Relaxed structures from a DFT study of the P vacancy at the In core of the 30° Shockley partial in InP (F-43m)

They can include metastable forms and reference structures, such as a clean host or a free molecule. Learned potentials proposed many of the starting structures, and made any amorphous part.

The defect in the perfect supercell (In288P287, charge -2, net moment 1 μB), relaxed in r2SCAN:
575
Lattice="21.7031 -20.4618 0 21.7031 20.4618 0 0 0 16.707" pbc="T T T"
P 21.705 -17.901 0.01
In 24.113 -17.047 0.004
P 16.887 -14.482 0.011
P 24.121 -14.487 -0.001
In 19.297 -13.637 0.005
P 12.058 -11.086 0.008
P 19.297 -11.078 0.002
In 14.469 -10.233 0.005
P 14.47 -7.673 0.003
In 9.643 -6.822 0.006
P 9.644 -4.262 0.005
In 4.812 -3.411 0.009
In 12.055 -3.408 0
P 4.821 -0.852 0.008
P 33.777 -0.795 0.028
P 40.993 -0.848 0.022
In 7.231 0.004 0.002
In 36.179 0.036 0.003
In 43.395 0 0.016
P 7.237 2.562 -0.002
P 28.945 2.551 0.001
P 36.184 2.592 0.023
In 31.364 3.391 0.004
In 38.592 3.42 0.014
P 24.115 5.968 -0.002
P 31.352 5.958 0.008
In 26.529 6.817 0.004
In 33.762 6.814 0.01
P 26.525 9.376 0.006
In 21.693 10.236 0.001
In 28.937 10.227 0.008
P 21.694 12.793 0.006
P 28.936 12.787 0.009
In 24.103 13.643 0.01
In 16.823 13.664 0
P 24.104 16.201 0.013
In 19.285 17.054 0.033
P 38.607 -4.258 0.073
P 32.574 -7.644 2.042
In 34.991 -6.758 1.986
P 27.814 -4.247 2.049
P 34.961 -4.21 2.017
In 30.278 -3.425 1.98
P 15.646 9.434 2.017
In 20.496 -17.052 2.099
P 20.503 -14.49 2.094
P 27.738 -14.486 2.082
In 15.676 -13.64 2.099
In 22.914 -13.636 2.088
P 15.677 -11.079 2.095
P 22.92 -11.076 2.083
P 30.154 -11.068 2.069
In 10.852 -10.234 2.097
In 18.089 -10.229 2.09
In 25.335 -10.219 2.076
In 32.565 -10.192 2.056
P 10.851 -7.674 2.095
P 18.09 -7.67 2.087
P 25.345 -7.661 2.072
In 13.262 -6.82 2.091
In 20.503 -6.818 2.082
In 27.766 -6.803 2.054
P 6.024 -4.263 2.099
P 13.262 -4.261 2.089
P 20.504 -4.259 2.08
In 8.435 -3.409 2.094
In 15.675 -3.407 2.084
In 22.921 -3.409 2.077
In 37.382 -3.433 2.145
P 1.206 -0.851 2.103
P 8.44 -0.85 2.091
P 22.917 -0.85 2.079
P 30.165 -0.861 2.079
P 37.375 -0.856 2.103
P 15.676 -0.849 2.081
In 3.613 0.002 2.097
In 10.851 0.007 2.086
In 18.089 0.006 2.079
In 25.336 -0.003 2.078
In 32.573 0.005 2.105
In 39.775 -0.008 2.108
P 3.619 2.562 2.092
P 10.853 2.565 2.081
P 18.087 2.563 2.075
P 25.326 2.557 2.085
P 32.557 2.57 2.11
P 39.792 2.558 2.104
In 6.029 3.419 2.086
In 13.264 3.428 2.076
In 20.501 3.416 2.079
In 27.744 3.402 2.09
In 34.969 3.413 2.109
P 13.262 5.984 2.068
P 20.497 5.972 2.079
P 27.735 5.964 2.093
P 34.968 5.976 2.104
In 8.447 6.839 2.074
In 22.909 6.823 2.087
In 30.149 6.812 2.097
In 15.663 6.873 2.053
P 22.906 9.38 2.09
P 30.144 9.374 2.097
In 18.07 10.244 2.079
In 25.317 10.231 2.095
P 18.067 12.793 2.077
P 25.316 12.79 2.098
In 20.475 13.647 2.091
In 27.727 13.64 2.098
P 20.504 16.203 2.122
In 22.907 17.05 2.112
In 31.374 -6.811 4.135
P 31.371 -4.256 4.144
In 26.577 -3.416 4.135
In 33.791 -3.415 4.135
P 16.871 5.988 4.142
P 12.059 9.393 4.148
In 14.47 10.261 4.133
P 14.459 12.813 4.105
P 21.704 -17.904 4.188
In 24.113 -17.05 4.181
P 16.882 -14.493 4.187
P 24.118 -14.491 4.177
In 19.293 -13.641 4.181
In 26.53 -13.634 4.17
P 12.057 -11.082 4.188
P 19.297 -11.081 4.178
P 26.534 -11.078 4.166
In 14.469 -10.231 4.183
In 21.71 -10.227 4.171
In 28.948 -10.218 4.158
P 14.469 -7.671 4.18
P 21.714 -7.668 4.168
P 28.952 -7.664 4.152
In 9.643 -6.822 4.184
In 16.881 -6.819 4.175
In 24.132 -6.815 4.159
P 9.642 -4.263 4.184
P 16.882 -4.26 4.172
P 24.146 -4.257 4.155
P 38.589 -4.261 4.241
In 4.819 -3.411 4.192
In 12.054 -3.408 4.178
In 19.295 -3.408 4.167
P 4.821 -0.852 4.186
P 26.539 -0.855 4.166
P 33.766 -0.851 4.198
P 40.993 -0.851 4.198
P 12.057 -0.85 4.174
P 19.296 -0.85 4.166
In 7.231 0.004 4.18
In 14.469 0.007 4.169
In 21.712 0.002 4.167
In 28.959 -0.017 4.165
In 36.179 -0.01 4.19
P 28.945 2.548 4.179
P 7.235 2.562 4.175
P 14.468 2.565 4.164
P 21.706 2.561 4.168
P 36.174 2.556 4.196
In 9.646 3.42 4.17
In 16.877 3.43 4.157
In 24.122 3.409 4.174
In 31.356 3.409 4.196
In 38.582 3.406 4.19
P 9.648 5.976 4.164
P 24.116 5.968 4.176
P 31.349 5.97 4.193
In 12.059 6.841 4.158
In 19.287 6.828 4.167
In 26.531 6.817 4.182
In 33.762 6.819 4.193
P 19.284 9.382 4.167
P 26.525 9.377 4.184
In 21.694 10.236 4.177
In 28.938 10.224 4.188
P 21.693 12.792 4.18
P 28.936 12.785 4.187
In 16.874 13.646 4.174
In 24.104 13.641 4.187
P 24.114 16.2 4.202
In 19.288 17.05 4.209
In 21.697 20.459 4.191
P 30.147 -11.078 6.249
In 32.562 -10.219 6.241
P 32.557 -7.667 6.237
In 27.747 -6.819 6.242
In 34.972 -6.809 6.208
P 27.744 -4.262 6.245
In 22.925 -3.412 6.241
In 30.166 -3.419 6.235
P 18.085 2.564 6.245
P 13.262 5.974 6.247
In 15.674 6.833 6.24
P 15.669 9.386 6.226
In 20.491 -17.057 6.276
P 20.497 -14.496 6.271
P 27.733 -14.492 6.26
In 15.673 -13.648 6.276
In 22.908 -13.642 6.265
P 15.675 -11.086 6.271
P 22.911 -11.083 6.261
In 18.087 -10.233 6.266
In 25.325 -10.228 6.255
P 10.85 -7.675 6.273
P 18.088 -7.673 6.262
P 25.328 -7.671 6.25
In 13.262 -6.822 6.269
In 20.502 -6.819 6.255
P 6.022 -4.263 6.284
P 13.263 -4.262 6.266
P 20.506 -4.26 6.251
P 34.957 -4.256 6.265
In 8.433 -3.41 6.274
In 15.676 -3.408 6.261
In 37.369 -3.42 6.323
P 1.2 -0.854 6.283
P 8.438 -0.852 6.268
P 22.918 -0.852 6.254
P 30.151 -0.858 6.264
P 37.372 -0.857 6.293
P 15.675 -0.85 6.257
In 3.609 -0.002 6.275
In 10.849 0.003 6.263
In 18.088 0.006 6.252
In 25.337 -0.007 6.257
In 32.57 -0.018 6.294
In 39.78 -0.011 6.289
P 32.558 2.546 6.284
P 3.616 2.557 6.271
P 10.851 2.56 6.258
P 25.326 2.554 6.262
P 39.786 2.553 6.281
In 6.026 3.413 6.264
In 13.263 3.419 6.253
In 20.499 3.415 6.256
In 27.744 3.399 6.269
In 34.969 3.396 6.288
P 20.494 5.972 6.256
P 27.734 5.961 6.272
P 34.966 5.961 6.28
In 8.442 6.829 6.254
In 22.907 6.823 6.263
In 30.149 6.807 6.287
P 22.903 9.381 6.267
P 30.143 9.37 6.279
In 18.08 10.238 6.259
In 25.315 10.23 6.272
In 32.554 10.226 6.278
P 18.081 12.792 6.266
P 25.314 12.789 6.276
In 20.488 13.644 6.274
In 27.725 13.64 6.275
P 20.488 16.201 6.305
In 22.896 17.048 6.291
In 26.524 -13.642 8.349
P 26.526 -11.085 8.344
In 21.702 -10.234 8.349
In 28.941 -10.228 8.34
P 21.702 -7.675 8.344
P 28.94 -7.674 8.334
In 24.117 -6.823 8.338
In 31.361 -6.824 8.34
P 16.885 -4.262 8.348
P 24.113 -4.265 8.336
P 31.349 -4.269 8.331
In 19.3 -3.409 8.342
In 26.53 -3.417 8.333
P 26.538 -0.857 8.348
P 19.294 -0.85 8.342
In 14.469 0.004 8.346
In 21.71 -0.002 8.343
P 14.468 2.56 8.342
P 21.704 2.557 8.345
In 9.643 3.413 8.347
In 16.882 3.414 8.337
In 24.119 3.407 8.35
P 9.646 5.968 8.342
P 16.88 5.967 8.328
In 12.058 6.828 8.338
In 19.289 6.83 8.346
P 12.055 9.38 8.332
In 14.469 10.234 8.322
P 14.468 12.782 8.291
P 21.696 -17.91 8.366
In 24.106 -17.056 8.359
P 16.877 -14.503 8.364
P 24.112 -14.497 8.354
In 19.287 -13.649 8.36
P 12.057 -11.094 8.364
P 19.29 -11.088 8.354
In 14.468 -10.238 8.361
P 14.47 -7.677 8.357
In 9.642 -6.822 8.361
In 16.882 -6.822 8.351
P 9.644 -4.263 8.36
P 38.556 -4.262 8.427
In 4.802 -3.414 8.372
In 12.056 -3.409 8.355
In 33.774 -3.437 8.395
P 4.816 -0.855 8.364
P 12.057 -0.852 8.351
P 33.761 -0.875 8.386
P 40.981 -0.859 8.382
In 7.227 -0.001 8.357
In 28.961 -0.015 8.363
In 36.171 -0.027 8.395
In 43.388 -0.009 8.372
P 28.945 2.547 8.361
P 36.168 2.541 8.377
P 7.232 2.556 8.353
In 31.371 3.366 8.393
In 38.574 3.395 8.372
P 31.354 5.938 8.374
P 24.113 5.966 8.352
In 26.526 6.815 8.359
In 33.761 6.804 8.371
P 19.285 9.385 8.352
P 26.523 9.375 8.36
In 21.695 10.237 8.357
In 28.934 10.228 8.364
P 21.696 12.794 8.366
P 28.934 12.787 8.364
In 16.873 13.646 8.358
In 24.104 13.642 8.366
P 24.091 16.2 8.389
In 19.263 17.04 8.398
P 20.491 -14.504 10.448
P 27.729 -14.498 10.436
In 22.901 -13.649 10.443
P 15.672 -11.095 10.449
P 22.904 -11.09 10.438
P 30.143 -11.086 10.426
In 18.083 -10.238 10.444
In 25.317 -10.235 10.432
In 32.557 -10.215 10.422
P 10.851 -7.676 10.448
P 18.086 -7.677 10.44
P 25.313 -7.679 10.426
P 32.556 -7.67 10.427
In 13.263 -6.822 10.444
In 20.5 -6.822 10.435
In 27.729 -6.825 10.421
In 34.988 -6.818 10.386
P 13.265 -4.263 10.442
P 20.502 -4.263 10.433
P 27.721 -4.27 10.419
In 8.434 -3.411 10.448
In 15.678 -3.409 10.437
In 22.919 -3.414 10.432
In 30.145 -3.429 10.425
P 8.437 -0.853 10.445
P 15.676 -0.851 10.435
P 22.914 -0.855 10.433
P 30.158 -0.871 10.449
In 10.849 0.002 10.44
In 18.089 0.004 10.432
In 25.333 -0.008 10.437
P 3.611 2.552 10.447
P 10.85 2.558 10.436
P 18.085 2.562 10.43
P 25.323 2.553 10.439
In 6.022 3.408 10.441
In 13.262 3.416 10.431
In 20.499 3.413 10.433
In 27.74 3.398 10.448
P 13.262 5.969 10.427
P 20.494 5.97 10.435
P 27.732 5.961 10.447
In 8.439 6.824 10.431
In 15.677 6.822 10.418
In 22.907 6.822 10.441
P 15.674 9.37 10.409
P 22.904 9.379 10.445
P 30.142 9.372 10.45
In 18.074 10.25 10.441
In 25.315 10.23 10.449
In 20.482 -17.066 10.455
In 15.669 -13.659 10.455
P 6.023 -4.265 10.454
P 34.913 -4.276 10.514
In 37.326 -3.456 10.546
P 1.19 -0.858 10.461
P 37.356 -0.882 10.488
In 32.613 -0.12 10.549
In 3.601 -0.008 10.452
In 39.755 -0.024 10.474
P 32.567 2.477 10.479
P 39.777 2.542 10.461
In 34.961 3.373 10.475
P 34.963 5.943 10.458
In 30.146 6.81 10.451
In 32.553 10.226 10.45
P 18.075 12.805 10.456
P 25.314 12.788 10.454
In 27.725 13.639 10.452
In 20.479 13.651 10.453
P 20.434 16.206 10.515
In 22.854 17.044 10.478
P 21.692 -17.919 12.542
In 24.1 -17.063 12.536
P 16.873 -14.516 12.542
P 24.108 -14.504 12.53
In 19.282 -13.655 12.537
In 26.519 -13.649 12.525
P 12.057 -11.089 12.538
P 19.289 -11.092 12.532
P 26.516 -11.096 12.52
In 14.468 -10.235 12.535
In 21.701 -10.235 12.527
In 28.93 -10.243 12.516
P 14.469 -7.675 12.533
P 21.704 -7.676 12.524
P 28.909 -7.697 12.507
In 9.643 -6.822 12.537
In 16.881 -6.821 12.528
In 24.12 -6.822 12.52
In 31.318 -6.841 12.527
P 9.644 -4.263 12.536
P 16.883 -4.262 12.526
P 24.126 -4.264 12.521
P 31.303 -4.298 12.502
In 4.808 -3.413 12.541
In 12.056 -3.409 12.53
In 19.297 -3.409 12.522
In 26.55 -3.418 12.525
P 4.817 -0.855 12.539
P 12.057 -0.851 12.528
P 19.294 -0.851 12.521
P 26.535 -0.858 12.525
In 7.227 0 12.533
In 14.469 0.005 12.524
In 21.71 -0.001 12.522
In 28.96 -0.023 12.54
P 28.944 2.544 12.533
P 7.231 2.557 12.529
P 14.468 2.561 12.521
P 21.704 2.558 12.522
In 9.643 3.414 12.524
In 16.88 3.422 12.52
In 24.12 3.407 12.527
In 31.362 3.391 12.538
P 9.643 5.968 12.52
P 16.875 5.977 12.518
P 24.114 5.967 12.529
P 31.35 5.956 12.537
In 12.054 6.832 12.514
In 19.286 6.83 12.523
In 26.528 6.816 12.534
In 33.761 6.811 12.54
P 12.053 9.378 12.508
P 19.284 9.385 12.527
P 26.524 9.376 12.537
In 14.465 10.235 12.498
In 21.693 10.238 12.533
In 28.936 10.226 12.539
P 14.471 12.762 12.458
P 21.691 12.793 12.542
P 28.936 12.786 12.54
In 24.1 13.639 12.543
In 16.838 13.686 12.532
P 24.102 16.197 12.548
P 33.786 -1.106 12.616
P 40.966 -0.87 12.561
In 36.13 -0.083 12.603
In 43.374 -0.021 12.55
P 36.16 2.502 12.557
In 38.562 3.377 12.553
In 19.135 17.029 12.606
P 38.396 -4.232 12.737
In 33.828 -3.837 12.898
In 34.938 -6.348 14.3
In 20.482 -17.064 14.629
P 20.495 -14.501 14.624
P 27.736 -14.49 14.613
In 15.673 -13.648 14.627
In 22.905 -13.644 14.619
P 15.675 -11.086 14.624
P 22.91 -11.085 14.615
P 30.159 -11.069 14.599
In 18.087 -10.233 14.62
In 25.324 -10.229 14.61
In 32.572 -10.168 14.59
P 10.851 -7.675 14.625
P 18.088 -7.673 14.617
P 25.326 -7.672 14.608
P 32.625 -7.627 14.567
In 13.263 -6.821 14.621
In 20.502 -6.82 14.612
In 27.744 -6.817 14.606
P 6.024 -4.263 14.628
P 13.263 -4.262 14.619
P 20.504 -4.261 14.611
P 27.755 -4.261 14.616
In 8.434 -3.41 14.624
In 15.676 -3.408 14.614
In 22.921 -3.412 14.609
In 30.197 -3.444 14.624
P 1.198 -0.855 14.634
P 8.439 -0.852 14.621
P 22.915 -0.853 14.61
P 30.169 -0.87 14.617
P 15.676 -0.85 14.612
In 3.606 -0.002 14.627
In 10.85 0.005 14.616
In 18.089 0.005 14.61
In 25.334 -0.006 14.614
In 32.604 -0.038 14.612
In 39.736 -0.038 14.646
P 32.56 2.536 14.62
P 39.781 2.537 14.638
P 3.616 2.557 14.623
P 10.852 2.562 14.612
P 18.086 2.563 14.608
P 25.325 2.555 14.615
In 6.026 3.415 14.618
In 13.263 3.423 14.609
In 20.499 3.415 14.611
In 27.743 3.401 14.619
In 34.966 3.397 14.631
P 13.262 5.977 14.603
P 20.496 5.971 14.611
P 27.734 5.963 14.622
P 34.966 5.963 14.629
In 8.445 6.839 14.608
In 15.67 6.849 14.607
In 22.908 6.823 14.617
In 30.148 6.81 14.626
P 15.663 9.4 14.599
P 22.905 9.38 14.62
P 30.143 9.373 14.627
In 25.316 10.23 14.625
In 32.554 10.227 14.626
In 18.072 10.258 14.609
P 18.061 12.806 14.62
P 25.316 12.789 14.629
In 20.466 13.645 14.631
In 27.726 13.64 14.628
P 20.472 16.202 14.639
In 22.879 17.047 14.631
P 37.356 -0.933 14.67
In 36.92 -3.537 14.943
In 34.187 -3.329 16.341
P 14.378 12.95 16.504
In 31.415 -6.754 16.634
P 31.599 -4.203 16.62
In 14.438 10.383 16.633
In 26.534 -13.627 16.7
P 26.544 -11.069 16.695
In 21.709 -10.227 16.704
In 28.961 -10.199 16.684
P 21.71 -7.669 16.701
P 28.987 -7.642 16.68
In 16.882 -6.82 16.705
In 24.125 -6.817 16.697
P 16.883 -4.261 16.703
P 24.128 -4.259 16.699
In 19.297 -3.408 16.699
In 26.55 -3.415 16.697
P 26.542 -0.854 16.7
P 12.057 -0.85 16.705
P 19.295 -0.85 16.698
In 14.469 0.007 16.7
In 21.71 0.001 16.698
In 28.967 -0.013 16.695
P 14.469 2.564 16.697
P 21.706 2.559 16.699
In 9.648 3.425 16.7
In 16.88 3.424 16.696
In 24.121 3.409 16.703
P 9.654 5.981 16.695
P 16.877 5.979 16.691
In 19.289 6.834 16.697
In 12.064 6.856 16.687
P 12.063 9.409 16.676
P 19.283 9.387 16.698
